Within r2SCAN+rVV10, Mg₈Hg₃TcTe₁₂ (No. 1) (elements: Mg and Tc) is found to have a ΔE for the lowest-energy Mg↔Tc site swap of -0.17 eV.